Computed values

We ran AM05 on LaPtGe2Sn (I4mm, tetragonal) and found that its volume is 21.7 Å³ per atom. We ran r²SCAN+rVV10 on Sr2CoZnO2Se2 (P3m1, trigonal) (-1.5% uniaxial strain along [11-20]) (remark: not the ground state) and found that its volume is 20.0 Å³ per atom. We ran GGA-PBEsol on Sr4Au4As3P (Imm2, orthorhombic) and found that its volume is 24.9 Å³ per atom. We ran WC on CdZn2Ga (P4/mmm) and found that its volume is 17.3 Å³ per atom. We ran PET-OMat-S (machine-learned potential) on CaZnSSe (Pmm2) and found that its volume is 27.3 Å³ per atom. We ran GGA-PBEsol on BaCaZnAg (Amm2, orthorhombic) and found that its volume is 30.0 Å³ per atom. We ran GGA-PBEsol on HfZrAu8 (P4/m, tetragonal) and found that its volume is 17.5 Å³ per atom. When ScPd5P (P4/mmm, tetragonal) is calculated with HSE, the volume is 15.3 Å³ per atom. When Ga2AlPAs2 (I-4m2, tetragonal) (at 0.5 GPa) is calculated with PET-OMat-S (machine-learned potential), the volume is 22.5 Å³ per atom. We ran GGA-PBEsol on MgPb4TeS3Se (Cm, monoclinic) and found that its volume is 26.2 Å³ per atom. When InAl2P3 (I-4m2, tetragonal) (+3% uniaxial strain along [001]) is calculated with GGA-PBEsol, the volume is 22.2 Å³ per atom. We ran GGA-PBEsol on Pd2Pt2Al (C2/m, monoclinic) and found that its volume is 14.5 Å³ per atom.